First-principles data

ZnBeS2 (space group Pmn21), bands: hse06, direction: fastest, kelvin: 300, field: 100, length: 50
functional: ensemble Monte Carlo (on r2SCAN's valleys corrected by HSE06)
electron drift mobility in the field direction from Monte Carlo simulation: 320 cm²/(V s)